Calculated properties

Crystal; Space group; Case; Functional; Remark; Result; experiment
Ti3VC2Si2; Pm, No. 6; -; PBEsol; -; average volume per atom 12 Å³/atom; -
Mg5Se2Te3; I-4m2; -; r²SCAN; doubtful; hole eff. mass (directional harmonic avg.) 0.587 m₀; -
Cd2Mg2SeTe3; R3m; -; r²SCAN; -; heat of formation -0.9 eV atom⁻¹; -
AlLaPt; P4/nmm, No. 129; -; BLYP; -; N(E) within ~0.2 eV of E_F 0.646 states/eV per atom; -
AuRhS2; R-3m, No. 166; -; PBEsol; -; heat of formation -0.4 eV atom⁻¹; -
LiF2H; P63/mmc; -; TM; -; heat of formation -2.3 eV atom⁻¹; LiF2H (R-3m): formation enthalpy -2.449 eV/atom (298 K)
ZrRuRhGa; F-43m, No. 216; -; HSE06; -; "Voigt-Reuss-Hill Poisson ratio ν_VRH 0.274; longitudinal sound speed in the polycrystalline material 6.039 km s⁻¹; v_t (polycrystal) 3.370 km s⁻¹; elastic-constant Debye temperature T_D 450.7 K"; -
TiPt2Se5Te; Cm, No. 8; using the ZrPt2Se5Te cell parameters; SCAN+rVV10; -; theoretical minimum direct band gap 0.452 eV; -
LaInO3; P63/mmc, No. 194; +2.4% biaxial (0001) strain at constant perpendicular cell length; PET-OMat-S (machine-learned potential); -; "strain-induced change in total energy 15.21 meV atom⁻¹; mean in-plane stress (negative in compression) 5.974 GPa"; -
GdGaO3; R-3c, No. 167; using the GdAlO3 cell parameters; TASK; -; highest spin magnetic moment among all atomic sites 6.752 μ_B; -
Mn3HgS2Te2; P3m1; -; PET-OMat-S (machine-learned potential); not the ground state; average volume per atom 28 Å³/atom; -
Zr2Ru3In; P4/mmm; -; PET-MAD-S 1.6 (machine-learned potential); without LO-TO splitting; highest Γ-point phonon frequency 259 cm^-1; -